Relaxed structures from a DFT study of Ar on Ir's site at the 1/2⟨110⟩ 60° dislocation in Ir (Fm-3m)

They can include metastable forms and reference structures, such as a clean host or a free molecule. Learned potentials proposed many of the starting structures, and made any amorphous part.

The defect in the dipole's cell (ArIr629), relaxed in PBEsol with the first 429 atoms held:
630
Lattice="41.2196 0 -0.6772 1.2199 26.5685 0.7014 0 0 8.1259" pbc="T T T"
Ir 29.19 1.041 -0.292
Ir 24.336 1.26 -0.314
Ir 26.027 3.374 -0.24
Ir 27.737 5.492 -0.171
Ir 22.82 5.698 -0.175
Ir 24.94 7.872 -0.109
Ir 20.484 8.04 -0.073
Ir 26.536 10.019 -0.053
Ir 41.806 18.627 -0.056
Ir 16.011 7.983 0.024
Ir 21.998 10.23 -0.01
Ir 28.119 12.183 -0.007
Ir 23.564 12.403 0.025
Ir 29.71 14.351 0.036
Ir 17.475 10.246 0.074
Ir 19.005 12.484 0.07
Ir 25.146 14.57 0.064
Ir 15.953 14.682 0.139
Ir 20.551 14.695 0.09
Ir 31.289 16.51 0.081
Ir 26.728 16.74 0.107
Ir 22.118 16.889 0.12
Ir 37.31 18.581 0.092
Ir 32.864 18.65 0.14
Ir 12.946 10.178 0.213
Ir 14.444 12.432 0.158
Ir 11.351 14.57 0.23
Ir 28.342 18.902 0.157
Ir 23.715 19.074 0.159
Ir 35.217 20.875 0.216
Ir 30.177 21.048 0.21
Ir 25.382 21.24 0.206
Ir 11.497 7.925 0.259
Ir 9.859 12.287 0.304
Ir 40.238 20.882 0.269
Ir 36.831 23.016 0.337
Ir 31.897 23.159 0.285
Ir 27.056 23.379 0.269
Ir 28.732 25.497 0.338
Ir 23.893 25.694 0.313
Ir 8.376 9.992 0.387
Ir 6.76 14.384 0.36
Ir 3.665 16.476 0.445
Ir 33.594 25.281 0.363
Ir 41.779 23.073 0.463
Ir 7.292 1.122 0.678
Ir 8.803 3.365 0.669
Ir 10.305 5.602 0.677
Ir 12.145 1.304 0.775
Ir 17.028 1.386 0.948
Ir 13.699 3.519 0.879
Ir 21.9 1.357 1.022
Ir 18.641 3.585 1.041
Ir 26.766 1.15 1.052
Ir 28.447 3.265 1.122
Ir 23.597 3.489 1.104
Ir 15.245 5.711 1.092
Ir 25.317 5.599 1.183
Ir 20.22 5.746 1.175
Ir 27.206 7.746 1.238
Ir 18.258 8.008 1.315
Ir 22.705 7.995 1.259
Ir 24.265 10.141 1.319
Ir 3.972 20.985 1.343
Ir 19.733 10.259 1.379
Ir 25.842 12.299 1.363
Ir 21.284 12.469 1.398
Ir 27.432 14.466 1.405
Ir 22.851 14.649 1.43
Ir 39.549 18.618 1.397
Ir 5.482 23.209 1.39
Ir 6.988 25.452 1.382
Ir 13.752 7.978 1.495
Ir 15.216 10.219 1.49
Ir 16.726 12.467 1.462
Ir 13.652 14.636 1.533
Ir 18.251 14.704 1.465
Ir 29.015 16.632 1.451
Ir 24.428 16.827 1.468
Ir 15.171 16.891 1.512
Ir 19.802 16.921 1.481
Ir 35.088 18.574 1.476
Ir 30.62 18.785 1.506
Ir 12.038 19.034 1.535
Ir 26.037 19 1.513
Ir 16.707 19.131 1.51
Ir 21.382 19.122 1.511
Ir 8.789 21.141 1.481
Ir 13.537 21.285 1.504
Ir 18.272 21.353 1.531
Ir 10.291 23.387 1.456
Ir 15.081 23.522 1.514
Ir 11.82 25.629 1.454
Ir 12.154 12.372 1.579
Ir 9.054 14.484 1.645
Ir 10.546 16.768 1.584
Ir 7.398 18.868 1.626
Ir 32.638 20.94 1.566
Ir 37.769 20.859 1.583
Ir 27.77 21.151 1.564
Ir 23.007 21.306 1.554
Ir 29.471 23.274 1.63
Ir 24.653 23.467 1.613
Ir 19.867 23.557 1.579
Ir 16.652 25.742 1.564
Ir 21.483 25.749 1.647
Ir 9.222 7.81 1.74
Ir 10.664 10.097 1.656
Ir 7.565 12.187 1.735
Ir 5.95 16.577 1.71
Ir 39.316 23.04 1.737
Ir 34.341 23.053 1.656
Ir 31.159 25.386 1.703
Ir 26.309 25.604 1.682
Ir 2.84 18.652 1.851
Ir 9.719 1.218 2.072
Ir 11.224 3.461 2.081
Ir 14.583 1.353 2.225
Ir 19.468 1.397 2.347
Ir 16.165 3.555 2.34
Ir 12.782 5.647 2.277
Ir 29.19 1.041 2.416
Ir 24.336 1.26 2.395
Ir 21.138 3.581 2.435
Ir 1.477 20.935 2.418
Ir 26.027 3.374 2.469
Ir 27.737 5.492 2.538
Ir 17.706 5.741 2.507
Ir 22.82 5.698 2.534
Ir 24.94 7.872 2.6
Ir 20.484 8.04 2.636
Ir 16.011 7.983 2.732
Ir 26.536 10.019 2.656
Ir 21.998 10.23 2.698
Ir 28.119 12.183 2.702
Ir 23.564 12.403 2.733
Ir 29.71 14.351 2.745
Ir 41.806 18.627 2.653
Ir 3.046 23.114 2.665
Ir 17.475 10.246 2.783
Ir 19.005 12.484 2.778
Ir 25.146 14.57 2.772
Ir 15.953 14.682 2.848
Ir 20.551 14.695 2.799
Ir 31.289 16.51 2.79
Ir 26.728 16.74 2.816
Ir 17.486 16.921 2.847
Ir 22.118 16.889 2.828
Ir 37.31 18.581 2.8
Ir 32.864 18.65 2.849
Ir 6.395 21.055 2.807
Ir 11.166 21.22 2.848
Ir 7.888 23.301 2.78
Ir 12.688 23.464 2.837
Ir 9.407 25.544 2.772
Ir 12.946 10.178 2.922
Ir 14.444 12.432 2.867
Ir 11.351 14.57 2.938
Ir 12.857 16.839 2.896
Ir 28.342 18.902 2.866
Ir 9.711 18.96 2.923
Ir 14.371 19.093 2.871
Ir 19.045 19.142 2.863
Ir 23.715 19.074 2.867
Ir 35.217 20.875 2.925
Ir 30.177 21.048 2.919
Ir 25.382 21.24 2.915
Ir 15.905 21.333 2.87
Ir 20.639 21.343 2.898
Ir 17.475 23.554 2.904
Ir 14.233 25.7 2.857
Ir 11.497 7.925 2.968
Ir 9.859 12.287 3.013
Ir 8.244 16.68 2.993
Ir 40.238 20.882 2.977
Ir 36.831 23.016 3.045
Ir 31.897 23.159 2.993
Ir 27.056 23.379 2.977
Ir 22.258 23.529 2.953
Ir 28.732 25.497 3.046
Ir 23.893 25.694 3.022
Ir 19.07 25.762 2.969
Ir 8.376 9.992 3.096
Ir 6.76 14.384 3.069
Ir 5.106 18.754 3.079
Ir 33.594 25.281 3.072
Ir 3.665 16.476 3.154
Ir 41.779 23.073 3.171
Ir 7.292 1.122 3.386
Ir 8.803 3.365 3.377
Ir 10.305 5.602 3.386
Ir 12.145 1.304 3.484
Ir 13.699 3.519 3.587
Ir 17.028 1.386 3.657
Ir 21.9 1.357 3.731
Ir 18.641 3.585 3.749
Ir 26.766 1.15 3.761
Ir 28.447 3.265 3.831
Ir 23.597 3.489 3.813
Ir 15.245 5.711 3.801
Ir 25.317 5.599 3.892
Ir 20.22 5.746 3.883
Ir 27.206 7.746 3.947
Ir 18.258 8.008 4.023
Ir 22.705 7.995 3.968
Ir 24.265 10.141 4.028
Ir 19.733 10.259 4.088
Ir 25.842 12.299 4.071
Ir 21.284 12.469 4.106
Ir 27.432 14.466 4.114
Ir 22.851 14.649 4.139
Ir 39.549 18.618 4.106
Ir 3.972 20.985 4.051
Ir 5.482 23.209 4.098
Ir 6.988 25.452 4.091
Ir 13.752 7.978 4.203
Ir 15.216 10.219 4.199
Ir 16.726 12.467 4.17
Ir 13.652 14.636 4.241
Ir 18.251 14.704 4.174
Ir 29.015 16.632 4.16
Ir 24.428 16.827 4.177
Ir 15.171 16.891 4.221
Ir 19.802 16.921 4.19
Ir 35.088 18.574 4.184
Ir 30.62 18.785 4.215
Ir 12.038 19.034 4.244
Ir 26.037 19 4.222
Ir 16.707 19.132 4.218
Ir 21.382 19.122 4.219
Ir 8.789 21.141 4.19
Ir 13.537 21.285 4.213
Ir 18.272 21.353 4.239
Ir 10.291 23.387 4.164
Ir 15.081 23.522 4.222
Ir 11.82 25.629 4.163
Ir 12.154 12.372 4.288
Ir 10.546 16.768 4.292
Ir 7.398 18.868 4.335
Ir 32.638 20.94 4.275
Ir 37.769 20.859 4.292
Ir 27.77 21.151 4.273
Ir 23.007 21.306 4.263
Ir 29.471 23.274 4.339
Ir 24.653 23.467 4.322
Ir 19.867 23.557 4.287
Ir 16.652 25.742 4.273
Ir 9.222 7.81 4.449
Ir 10.664 10.097 4.365
Ir 7.565 12.187 4.444
Ir 9.054 14.484 4.353
Ir 5.95 16.577 4.419
Ir 39.316 23.04 4.446
Ir 34.341 23.053 4.365
Ir 31.159 25.386 4.411
Ir 26.309 25.604 4.39
Ir 21.483 25.749 4.355
Ir 2.84 18.652 4.56
Ir 9.719 1.218 4.78
Ir 11.224 3.461 4.79
Ir 14.583 1.353 4.933
Ir 16.165 3.555 5.048
Ir 12.782 5.647 4.985
Ir 29.19 1.041 5.125
Ir 24.336 1.26 5.103
Ir 19.468 1.397 5.056
Ir 21.138 3.581 5.144
Ir 1.477 20.935 5.127
Ir 26.027 3.374 5.178
Ir 27.737 5.492 5.246
Ir 17.706 5.741 5.216
Ir 22.82 5.698 5.243
Ir 24.94 7.872 5.308
Ir 20.484 8.04 5.344
Ir 16.011 7.983 5.441
Ir 26.536 10.019 5.365
Ir 21.998 10.23 5.407
Ir 28.119 12.183 5.411
Ir 23.564 12.403 5.442
Ir 41.806 18.627 5.361
Ir 3.046 23.114 5.374
Ir 17.475 10.246 5.492
Ir 19.005 12.484 5.487
Ir 29.71 14.351 5.454
Ir 25.146 14.57 5.481
Ir 20.551 14.695 5.508
Ir 31.289 16.51 5.499
Ir 26.728 16.74 5.525
Ir 22.118 16.889 5.537
Ir 37.31 18.581 5.509
Ir 6.395 21.055 5.516
Ir 7.888 23.301 5.489
Ir 12.688 23.464 5.546
Ir 9.407 25.544 5.481
Ir 12.946 10.178 5.63
Ir 14.444 12.432 5.576
Ir 11.351 14.57 5.647
Ir 15.953 14.682 5.556
Ir 12.857 16.839 5.605
Ir 17.486 16.921 5.556
Ir 32.864 18.65 5.557
Ir 28.342 18.902 5.574
Ir 9.711 18.96 5.631
Ir 14.371 19.093 5.58
Ir 19.045 19.142 5.572
Ir 23.715 19.074 5.576
Ir 35.217 20.875 5.634
Ir 30.177 21.048 5.628
Ir 11.166 21.22 5.557
Ir 25.382 21.24 5.623
Ir 15.905 21.333 5.579
Ir 20.639 21.343 5.607
Ir 17.475 23.554 5.613
Ir 14.233 25.7 5.565
Ir 11.497 7.925 5.676
Ir 9.859 12.287 5.722
Ir 8.244 16.68 5.702
Ir 40.238 20.882 5.686
Ir 31.897 23.159 5.702
Ir 27.056 23.379 5.686
Ir 22.258 23.529 5.662
Ir 23.893 25.694 5.73
Ir 19.07 25.762 5.678
Ir 8.376 9.992 5.804
Ir 6.76 14.384 5.778
Ir 5.106 18.754 5.788
Ir 36.831 23.016 5.754
Ir 33.594 25.281 5.78
Ir 28.732 25.497 5.755
Ir 3.665 16.476 5.862
Ir 41.779 23.073 5.88
Ir 7.292 1.122 6.095
Ir 8.803 3.365 6.086
Ir 10.305 5.602 6.094
Ir 12.145 1.304 6.192
Ir 13.699 3.519 6.296
Ir 17.028 1.386 6.366
Ir 21.9 1.357 6.439
Ir 26.766 1.15 6.47
Ir 28.447 3.265 6.539
Ir 23.597 3.489 6.521
Ir 18.641 3.585 6.458
Ir 15.245 5.711 6.509
Ir 25.317 5.599 6.6
Ir 20.22 5.746 6.592
Ir 27.206 7.746 6.655
Ir 18.258 8.008 6.732
Ir 22.705 7.995 6.677
Ir 24.265 10.141 6.737
Ir 19.733 10.259 6.796
Ir 25.842 12.299 6.78
Ir 21.284 12.469 6.815
Ir 27.432 14.466 6.823
Ir 22.851 14.649 6.848
Ir 39.549 18.618 6.814
Ir 3.972 20.985 6.76
Ir 5.482 23.209 6.807
Ir 6.988 25.452 6.799
Ir 13.752 7.978 6.912
Ir 15.216 10.219 6.908
Ir 16.726 12.467 6.879
Ir 18.251 14.704 6.882
Ir 29.015 16.632 6.869
Ir 24.428 16.827 6.886
Ir 15.171 16.891 6.929
Ir 19.802 16.921 6.899
Ir 35.088 18.574 6.893
Ir 30.62 18.785 6.923
Ir 26.037 19 6.931
Ir 16.707 19.132 6.927
Ir 21.382 19.122 6.928
Ir 8.789 21.141 6.899
Ir 13.537 21.285 6.922
Ir 18.272 21.353 6.948
Ir 10.291 23.387 6.873
Ir 15.081 23.522 6.931
Ir 11.82 25.629 6.871
Ir 12.154 12.372 6.997
Ir 13.652 14.636 6.95
Ir 10.546 16.768 7.001
Ir 7.398 18.868 7.043
Ir 12.038 19.034 6.952
Ir 32.638 20.94 6.983
Ir 37.769 20.859 7.001
Ir 27.77 21.151 6.981
Ir 23.007 21.306 6.971
Ir 29.471 23.274 7.048
Ir 24.653 23.467 7.03
Ir 19.867 23.557 6.996
Ir 16.652 25.742 6.982
Ir 10.664 10.097 7.074
Ir 9.054 14.484 7.062
Ir 5.95 16.577 7.128
Ir 34.341 23.053 7.074
Ir 31.159 25.386 7.12
Ir 26.309 25.604 7.099
Ir 21.483 25.749 7.064
Ir 9.222 7.81 7.158
Ir 7.565 12.187 7.153
Ir 39.316 23.04 7.155
Ir 2.84 18.652 7.269
Ir 9.719 1.218 7.489
Ir 11.224 3.461 7.498
Ir 14.583 1.353 7.642
Ir 12.782 5.647 7.694
Ir 19.468 1.397 7.765
Ir 16.165 3.555 7.757
Ir 1.477 20.935 7.836
Ir 21.138 3.581 7.852
Ir 17.706 5.741 7.925
Ir 3.046 23.114 8.083
Ir 6.395 21.055 8.225
Ir 7.888 23.301 8.198
Ir 9.407 25.544 8.19
Ir 12.857 16.839 8.313
Ir 17.486 16.921 8.265
Ir 9.711 18.96 8.34
Ir 14.371 19.093 8.289
Ir 19.045 19.142 8.28
Ir 11.166 21.22 8.266
Ir 15.905 21.333 8.287
Ir 20.639 21.343 8.316
Ir 12.688 23.464 8.254
Ir 17.475 23.554 8.321
Ir 14.233 25.7 8.274
Ir 8.244 16.68 8.411
Ir 22.258 23.529 8.371
Ir 19.07 25.762 8.387
Ir 5.106 18.754 8.497
Ir 34.023 0.876 -0.261
Ir 38.848 0.849 -0.193
Ir 35.624 3.039 -0.196
Ir 30.85 3.169 -0.223
Ir 32.504 5.322 -0.163
Ir 40.435 3.055 -0.131
Ir 37.189 5.185 -0.149
Ar 38.82 7.436 -0.112
Ir 34.135 7.5 -0.117
Ir 29.5 7.641 -0.119
Ir 35.753 9.679 -0.086
Ir 31.112 9.811 -0.071
Ir 40.4 9.765 -0.11
Ir 37.289 11.914 -0.062
Ir 38.824 14.137 -0.052
Ir 40.341 16.382 -0.073
Ir 32.69 11.985 -0.031
Ir 34.264 14.159 0.004
Ir 35.822 16.355 0.029
Ir 5.272 12.093 0.447
Ir 38.461 25.211 0.425
Ir 2.285 7.55 0.544
Ir 6.924 7.704 0.469
Ir 3.777 9.813 0.504
Ir 2.17 14.207 0.518
Ir 2.465 0.948 0.603
Ir 4 3.189 0.607
Ir 0.74 5.315 0.562
Ir 5.508 5.436 0.586
Ir 0.679 11.97 0.553
Ir 36.429 0.839 1.119
Ir 31.606 0.94 1.074
Ir 33.243 3.094 1.144
Ir 38.032 3.037 1.187
Ir 34.869 5.269 1.202
Ir 30.127 5.398 1.187
Ir 31.808 7.557 1.236
Ir 39.639 5.197 1.26
Ir 36.42 7.472 1.272
Ir 41.218 7.503 1.262
Ir 33.417 9.741 1.275
Ir 38.033 9.746 1.293
Ir 28.817 9.906 1.29
Ir 34.988 11.928 1.309
Ir 39.592 11.926 1.271
Ir 30.4 12.075 1.335
Ir 36.543 14.133 1.336
Ir 41.104 14.168 1.257
Ir 38.083 16.357 1.341
Ir 2.132 25.276 1.272
Ir 31.986 14.241 1.376
Ir 33.557 16.405 1.414
Ir 36.023 25.216 1.742
Ir 6.082 9.895 1.807
Ir 4.466 14.289 1.794
Ir 40.907 25.238 1.844
Ir 0.053 0.875 1.905
Ir 1.608 3.116 1.932
Ir 3.136 5.36 1.927
Ir 4.613 7.619 1.871
Ir 1.47 9.754 1.898
Ir 2.978 12.015 1.861
Ir 1.387 16.413 1.887
Ir 4.877 1.03 1.997
Ir 6.401 3.274 1.99
Ir 7.894 5.521 1.959
Ir 34.018 0.872 2.448
Ir 38.847 0.846 2.516
Ir 35.641 3.054 2.516
Ir 30.851 3.169 2.485
Ir 32.501 5.319 2.546
Ir 37.256 5.265 2.545
Ir 40.438 3.051 2.58
Ir 34.13 7.502 2.594
Ir 38.821 7.473 2.645
Ir 29.498 7.641 2.591
Ir 35.728 9.699 2.63
Ir 40.361 9.691 2.58
Ir 31.11 9.81 2.636
Ir 40.341 16.38 2.636
Ir 37.285 11.921 2.653
Ir 32.691 11.985 2.676
Ir 38.825 14.141 2.657
Ir 34.264 14.162 2.713
Ir 35.821 16.356 2.739
Ir 4.56 25.355 2.693
Ir 38.461 25.212 3.134
Ir 6.926 7.704 3.177
Ir 3.78 9.816 3.211
Ir 5.272 12.092 3.157
Ir 2.173 14.214 3.227
Ir 2.466 0.946 3.311
Ir 3.999 3.189 3.315
Ir 0.769 5.297 3.274
Ir 5.511 5.436 3.294
Ir 2.29 7.55 3.253
Ir 0.672 11.956 3.263
Ir 36.43 0.844 3.827
Ir 31.607 0.942 3.783
Ir 38.029 3.045 3.893
Ir 33.25 3.096 3.851
Ir 34.877 5.27 3.907
Ir 39.615 5.255 3.934
Ir 30.125 5.399 3.895
Ir 36.476 7.468 3.948
Ir 41.167 7.498 3.943
Ir 31.826 7.558 3.944
Ir 33.413 9.744 3.986
Ir 38.049 9.691 3.972
Ir 28.818 9.905 3.998
Ir 34.985 11.93 4.02
Ir 39.593 11.917 3.975
Ir 30.399 12.075 4.043
Ir 36.547 14.115 4.043
Ir 41.105 14.162 3.964
Ir 38.081 16.358 4.049
Ir 2.135 25.273 3.982
Ir 31.985 14.24 4.085
Ir 33.557 16.404 4.123
Ir 6.083 9.893 4.515
Ir 4.467 14.288 4.503
Ir 36.025 25.217 4.451
Ir 0.044 0.893 4.612
Ir 1.612 3.113 4.642
Ir 3.14 5.357 4.637
Ir 4.595 7.618 4.581
Ir 1.462 9.753 4.604
Ir 2.973 12.012 4.568
Ir 1.386 16.412 4.596
Ir 40.912 25.237 4.552
Ir 4.877 1.03 4.705
Ir 6.401 3.273 4.699
Ir 7.891 5.521 4.667
Ir 38.846 0.846 5.224
Ir 34.018 0.871 5.154
Ir 35.64 3.053 5.22
Ir 30.852 3.169 5.194
Ir 40.438 3.051 5.283
Ir 32.5 5.319 5.253
Ir 37.256 5.265 5.294
Ir 34.131 7.5 5.299
Ir 38.823 7.467 5.253
Ir 29.498 7.641 5.298
Ir 35.729 9.698 5.332
Ir 40.359 9.691 5.327
Ir 31.11 9.811 5.346
Ir 40.342 16.38 5.344
Ir 37.288 11.919 5.354
Ir 32.691 11.985 5.387
Ir 38.825 14.142 5.364
Ir 34.264 14.161 5.422
Ir 35.822 16.356 5.445
Ir 4.558 25.356 5.401
Ir 38.462 25.211 5.842
Ir 6.925 7.704 5.885
Ir 3.78 9.816 5.92
Ir 5.271 12.092 5.865
Ir 2.173 14.213 5.933
Ir 2.466 0.946 6.022
Ir 3.998 3.189 6.024
Ir 0.77 5.296 5.976
Ir 5.511 5.435 6.004
Ir 2.291 7.55 5.958
Ir 0.673 11.956 5.97
Ir 36.429 0.839 6.534
Ir 31.606 0.94 6.492
Ir 38.03 3.037 6.6
Ir 33.242 3.093 6.558
Ir 39.637 5.195 6.61
Ir 34.867 5.267 6.612
Ir 30.128 5.397 6.603
Ir 36.423 7.464 6.628
Ir 41.222 7.501 6.619
Ir 31.809 7.558 6.652
Ir 33.417 9.741 6.696
Ir 38.039 9.74 6.659
Ir 28.817 9.906 6.707
Ir 34.989 11.928 6.729
Ir 39.593 11.927 6.681
Ir 41.105 14.169 6.672
Ir 2.134 25.272 6.69
Ir 30.4 12.074 6.751
Ir 36.543 14.134 6.754
Ir 31.986 14.24 6.793
Ir 33.556 16.405 6.832
Ir 38.083 16.357 6.756
Ir 6.082 9.895 7.224
Ir 4.467 14.29 7.212
Ir 36.023 25.216 7.16
Ir 0.053 0.876 7.321
Ir 3.136 5.36 7.347
Ir 4.613 7.62 7.288
Ir 1.469 9.754 7.31
Ir 2.976 12.015 7.276
Ir 1.387 16.412 7.305
Ir 40.907 25.238 7.26
Ir 4.877 1.031 7.414
Ir 1.608 3.116 7.352
Ir 6.401 3.274 7.407
Ir 7.894 5.521 7.376
Ir 4.561 25.354 8.111
